Task: estimate the ωB97M-V//ωB97X-D3(BJ) result for the gas-phase dissociation ZnClI⁻ → ZnCl + I⁻ (remark: not checked against measurements).
Answer: dissociation energy at 0 K 1.49 eV

Task: estimate the DFT-HSE06 result for an O vacancy near the interface of amorphous SiO2 on amorphous InGaZnO4 (0.8 Å into the amorphous InGaZnO4 from interface 1) (remark: one site in one model; a metastable level; the glass itself may hold the carrier; this method missed its lab check).
Answer: defect level (+1/0) above EV of a-InGaZnO₄ 2.61 eV

Q: What does DFT-HSE06 give for an O_C-V_Si pair in 4H-carborundum (4H polytype, charge 0, spin 1, on the hexagonal site of C and the quasi-cubic site of Si, about Cs symmetry, nucleus: Si with 4 C at 1.84 to 1.90 Å, 1.84 Å from the atom with the most spin, mean of 2 alike) (remark: the isotropic part lacks core polarization)?
A: The ²⁹Si A-tensor principal component of least magnitude is 10.4 MHz, the intermediate-magnitude principal value of the ²⁹Si hyperfine tensor is 12.4 MHz and the largest-magnitude principal value of the ²⁹Si hyperfine tensor is 13.1 MHz.

Task: estimate the DFT-r2SCAN result for the Σ75 (7-51)[11-2] symmetric tilt grain boundary in fcc Ag (remark: not checked against measurements; a lower structure may exist).
Answer: separation work 1.78 J m-2

Q: What does RPBE//rev-vdW-DF2 give for the reaction Co(CH2CHCH2)(CO)2* → Co(CO)2* + CH2CHCH2* on Al/Co-terminated CoAl(110) (remark: no saddle was found on the path)?
A: The E_max(proposed path) − E(adsorbed reactant) is 0.96 eV.

Task: estimate the DFT-HSE06 result for interstitial O in amorphous In-Ga-Zn oxide (In:Ga:Zn = 3:1:1) (at a site where it rests at charge 0 as a peroxide ion, with O bonded to Ga at 2.08 Å, In at 2.11 Å, and O bonded to In at 2.18 Å, In at 2.24 Å, In at 2.43 Å) (remark: a learned potential made the glass; not checked against measurements, and a related check on crystals missed; one site in one model).
Answer: charge-state transition level (0/2-) referenced to the VBM 1.39 eV

Q: What does r²SCAN+rVV10 give for the reaction Ta(NMe2)5 → Ta(NMe2)4* + NMe2* (Ta(NMe2)5 = pentakis(dimethylamido)tantalum) at a full inhibitor layer of bis(dimethylamino)dimethylsilane (bound by SiMe2(NMe2)2 → SiC4H12N* + C2H6N*; 1.3 per nm²) on bare W(110) (1.48 nm² cell) (remark: not checked against measurements; the inhibitors move aside, over an unknown barrier)?
A: The ETS relative to the separated reactants is 2.27 eV, the ETS − EIS, with the adsorbed state as initial state (IS) is 3.01 eV and the ΔETS = ETS(with inhibitor) − ETS(without inhibitor), best site on each surface is 4.81 eV.

Q: What does r²SCAN + one-dimensional multiphonon theory with HSE06 coupling give for V_Hf in monoclinic hafnium dioxide [P2₁/c] (net spin 1 μB at charge -3 and 0 μB at charge -4) (remark: one charge is never the lowest (negative U); the host also self-traps holes; from an extrapolated curve; other routes probably dominate; such values missed their lab check badly, and real capture can be far faster)?
A: The hole-capture cross section of the -4 charge state at 300 K, direct multiphonon process is 1.2e-14 cm².